DFT results

| formula | system | method | remark | shift of the local bands in cation layer 7 caused by the defect, measured from the Fermi energy [eV] | shift of the local bands in cation layer 8 caused by the defect, measured from the Fermi energy [eV] |
|---|---|---|---|---|---|
| a shorted capacitor of wurtzite Al0.67Sc0.33N (0001) between Si-ended NiSi2(111) electrodes | 8 cation planes thick, ordered alloy with zigzag chains of the rarer cation, fluorite-type NiSi2 strained to fit the film, abrupt single-domain model, polarized from bottom to top, with one N vacancy in the outermost layer at the top interface, one per 83 Å², neutral cell, planes counted from the interface that the polarization points away from | r2SCAN+rVV10 | not checked against measurements | -0.39 | -0.27 |